DFT results

reaction Hf(N(CH3)2)4(NH2)* + H* → Hf(N(CH3)2)3(NH2)* + HN(CH3)2* on Hf/N-terminated HfN(100) | harmonic transition-state theory on optB88-vdW//rev-vdW-DF2 (remark: the same calculation in rev-vdW-DF2 missed its lab check on barriers; a much lower path may exist) | log10 k$_{fwd}$ (s⁻¹ per site, unit coverages) at 200 °C -9.7 | log10 k$_{fwd}$ (s⁻¹ per site, unit coverages) at 300 °C -5.7 | log10 k$_{fwd}$ (s⁻¹ per site, unit coverages) at 400 °C -2.9 | log10 of the backward rate constant in site⁻¹ s⁻¹ at 300 °C and unit coverages -3.8
rupture of the Si–N linkage upon OH⁻ attack on Si(NH$_2$)$_2$F–NHSiH$_3$ (a molecular model of silicon nitride) in aqueous media, associative pathway, 6 additional explicit waters, etchant concentration 1 mol/L | ωB97M-V/C-PCM//B3LYP-D4 (remark: this method missed its lab check; the change with temperature is unreliable; ωB97M-V's Si-N barriers are far below those from measured etch rates) | decadic logarithm of the Eyring–Polanyi rate per bond in s⁻¹ at 80 °C with etchant at 1 mol dm⁻³ 4.3
non-crystalline In-Ga oxide of metal composition In:Ga = 1:1, In atom (bonded to 4 O at 2.03 to 2.20 Å), quenched structure 6, no defects | r2SCAN (remark: such values missed their lab check, which had only other elements; a learned potential made the glass; the sign means little, as η is near 1) | ¹¹⁵In quadrupolar coupling constant C_Q 200 MHz | quadrupolar asymmetry parameter η$_Q$ 0.92
w-aluminum nitride, calcium–scandium defect pair (Ca$_{Al}$–Sc$_{Al}$), charge 0, spin 1/2, about C1 symmetry, nucleus: N with 4 Al at 1.85 to 1.90 Å, 2.78 Å from the atom with the most spin | PBEsol on HSE06 geometries | ¹⁴N isotropic hyperfine coupling constant 2.30 MHz | axial part b of the ¹⁴N hyperfine interaction (A∥ = a$_{iso}$ + 2b) 4.13 MHz | ¹⁴N nuclear quadrupole coupling constant -0.14 MHz | ∫(ρ↑ − ρ↓) dV over the atom's Voronoi cell 0.077 electrons